LDA on r2SCAN+rVV10 geometries run on a free-standing (-111) film of 6 cation layers cut from monoclinic (P21/c) Hf0.5Zr0.5O2, Hf and Zr in alternate planes, bare, doped with 1 Be for Hf and 1 O vacancy per 44 Å² cell, dopants in the outermost cation layer (remark: not checked against measurements) finished: solution energy (taking up wurtzite BeO and giving off monoclinic HfO2) = 1.148 eV per Be, change on doping in the vacuum-level step (face near the dopants minus far face) = 0.24 eV
RPBE//rev-vdW-DF2 run on SiHCl₃(ads) → SiHCl₂(ads) + Cl(ads) on MoSi₂(112) (tetragonal, Si termination, Br precoverage 6.5 nm⁻²), 1.24 nm² cell (remark: the surface itself rearranges; the layer rearranges into a lower form than its reference; the layer has a lower arrangement that the search missed; the barrier may be too high, as the path starts above the reactants' lowest state; counts from the reactant's rearranged layer; the top may be too high, as its layer is in a higher form than the reactant's; the reactant is unbound in this method, so this means little) finished: activation barrier from the adsorbed reactant = 3.62 eV
HSE run on an N dangling bond (backed by two Si) with added H near the interface of Si3N4 on the polar faces of GaN, 3.3 Å into the amorphous Si3N4 from interface 1, the Ga face, (0001), of GaN against Si3N4 (remark: one site in one model; a lower structure may be missing; a form with H as a separate proton is probably lower; not checked against measurements) finished: binding energy (positive if bound) relative to a free H atom (charge 0 before and after) = 4.78 eV, binding energy (positive if bound) relative to a free H atom (Fermi level at the VBM of GaN) = 4.63 eV
r²SCAN run on WC [P6̄m2], WC-type structure, in uniaxial strain normal to (11-20), lateral lattice held finished: true tensile stress (at 18% tensile strain) = 71.7 GPa, true tensile stress (at 21% tensile strain) = 75.3 GPa, true tensile stress (at 24% tensile strain) = 77.5 GPa, true tensile stress (at 27% tensile strain) = 78.3 GPa, true tensile stress (at 30% tensile strain) = 78.0 GPa, true tensile stress (at 33% tensile strain) = 76.8 GPa
GGA-PBEsol run on zinc-blende GaSb [F-43m], Ta on Ga's site, neutral, 2 unpaired electrons finished: distance from Ta to Sb (the 4 nearest Sb) = 2.69 Å
HSE run on B1 MgO, Ti_Mg–V_O center, charge 0, spin 1, about C4v symmetry, nucleus: O with 6 Mg at 2.10 to 2.11 Å, 4.59 Å from the atom with the most spin, mean of 4 alike finished: isotropic ¹⁷O hyperfine coupling a = 2.52 MHz, axial ¹⁷O hyperfine coupling b (A∥ = a + 2b) = 0.16 MHz, quadrupole coupling eQVzz/h of ¹⁷O = -0.14 MHz, field-gradient asymmetry η = 0.07, net spin on the atom (in its Voronoi cell) = -0.004 electrons, net s spin on the atom (in its PAW sphere) = -0.001 electrons
PW6B95-D3(BJ)//ωB97X-D3(BJ) run on the gas-phase protolysis SiCl2(CH3)(N(CH3)2) + HCl → SiCl3N(CH3)2 + CH4 (remark: the same calculation in ωB97M-V missed its lab check on activation energies) finished: activation enthalpy at 298 K (from separated reactants, singlet path) = 180.5 kJ/mol
r²SCAN run on AlN [P63mc], interstitial H at the threading screw (c-type) dislocation, Burgers vector [0001], line along [0001], lowest core structure found, one defect per 10.0 Å of line (remark: this method missed its lab check in Si) finished: binding energy to the dislocation (positive if they attract, Fermi level 1.18 eV above the valence band) = 2.38 eV, binding energy to the dislocation (positive if they attract, Fermi level 3.33 eV above the valence band) = 2.49 eV
HSE run on zinc-blende InP, Si_P, charge 0, spin 1/2, about Cs symmetry, nucleus: P with 4 In at 2.56 to 2.57 Å, 4.2 Å from the atom with the most spin, mean of 2 alike (remark: sensitive to the k-mesh; the isotropic part lacks core polarization) finished: principal ³¹P hyperfine value (smallest in size) = -4.83 MHz, principal ³¹P hyperfine value (middle in size) = -6.85 MHz, principal ³¹P hyperfine value (largest in size) = 62.9 MHz
r2SCAN molecular dynamics run on Ru(0001), with a quarter layer of O in hcp hollows (2×2), recoil ejection of O from the surface, kick 25° from the outward normal at a random open azimuth to the O atom, which has 3 O-Ru bonds to the surface and is outermost, 1.01 nm² cell at 0 K, one trajectory after a recoil of 7.612 eV finished: magnetic moment within the O's atomic spheres (at 6.8 fs) = 0.00 μB, magnetic moment within the O's atomic spheres (at 13.69 fs) = 0.66 μB, magnetic moment within the O's atomic spheres (at 25.16 fs) = 1.15 μB, magnetic moment within the O's atomic spheres (at 38.81 fs) = 1.33 μB, magnetic moment within the O's atomic spheres (at 59.79 fs) = 1.43 μB
GGA-PBEsol run on Lu/F co-substituted anatase TiO₂ with 1 Lu on the Ti sublattice and 1 F on the O sublattice per 16 f.u., lowest arrangement found, stress-free, space group Pm, the ideal anatase cell's axes a ≤ b (remark: the same calculation in r2SCAN+rVV10 missed its lab check; functionals disagree on whether it's polar; the cell is polar, so this may be a frozen ferroelectric's response) finished: soft-mode frequency along a = 236 cm-1, soft-mode frequency along b = 90 cm-1, soft-mode frequency along c = 303 cm-1, soft-mode share of the ionic permittivity along a = 0.60, soft-mode share of the ionic permittivity along b = 0.18, soft-mode share of the ionic permittivity along c = 0.34
harmonic transition-state theory on r2SCAN+rVV10//rev-vdW-DF2 run on reaction Rh(acac)(CO)₂* → Rh(CO)₂* + acac* on Rh(111) precovered with 5.1 C₂H₅ per nm², 1.57 nm² cell, acac: acetylacetonate (remark: the same calculation in rev-vdW-DF2 missed its lab check on clean surfaces' barriers; the barrier may be too high, as the path starts above the reactants' lowest state; a lower path may have been missed; the slab's lower magnetic state isn't used; may be too fast, as any rise to the separated fragments isn't counted) finished: log10 of the forward rate constant in s⁻¹ (200 °C) = -10.7, log10 of the forward rate constant in s⁻¹ (300 °C) = -6.7, log10 of the forward rate constant in s⁻¹ (400 °C) = -3.9, log10 of the reaction probability per collision from the gas (300 °C, if the layer doesn't block it) = -7.2
r2SCAN on HSE06 geometries run on cubic Y2O3 [Ia-3], N on O's site next to a vacancy of O, charge 0, spin 1/2, about C1 symmetry, nucleus: Y with 4 O at 2.20 to 2.34 Å and 1 N at 2.25 Å, 4.25 Å from the atom with the most spin (remark: hardly checked against measurements for such a metal; the orbital term is left out, and may be large; the isotropic part lacks core polarization) finished: isotropic ⁸⁹Y hyperfine coupling a = -38.7 MHz, axial ⁸⁹Y hyperfine coupling b (A∥ = a + 2b) = -3.87 MHz
PBEsol ΔSCF on HSE06 geometries run on (0001) Al₀.₂₅Ga₀.₇₅N capped with Al₂O₃, N atom (bonded to 2 Al at 1.90 to 1.91 Å and 2 Ga at 1.95 to 1.97 Å; 3.2 Å from the defect's centre; 4.1 Å into the Al0.25Ga0.75N from the interface at the Ga face (0001) of Al0.25Ga0.75N) at an N vacancy (charge +1; 4.0 Å into the Al0.25Ga0.75N from the interface at the Ga face (0001) of Al0.25Ga0.75N) in a stack (remark: atoms' shifts narrowly missed their lab check; one small model of the interface; the glass has partly ordered) finished: core-level N 1s binding-energy shift (relative to the mean line inside the Al0.25Ga0.75N without the defect) = 0.22 eV, initial-state part of the N 1s shift (relative to the mean line inside the Al0.25Ga0.75N without the defect) = 0.18 eV, final-state (screening) part of the N 1s shift (relative to the mean line inside the Al0.25Ga0.75N without the defect) = 0.04 eV
r²SCAN run on Zn2SnO4 (P4122) with Al on 6.25% of the Zn sites (1.5×10²¹ cm⁻³), periodic array of neutral dopants, site beside 6 O, at the undoped r2SCAN lattice, site symmetry 2, no spin-orbit coupling (remark: not checked against measurements) finished: number of free electrons per dopant = 1
rev-vdW-DF2//r2SCAN+rVV10 run on HfF₄ (100), ligand transfer F* + SiBr4 → Br* + SiFBr3, which hands Br to a top Hf atom (originally bonded to 6 F), 1.52 nm² cell (remark: r2SCAN+rVV10 missed its lab check on barriers; a more strongly bound state lies off this path; the product has a lower form) finished: overall barrier (largest rise from any state to a later one, desorption included) = 0.87 eV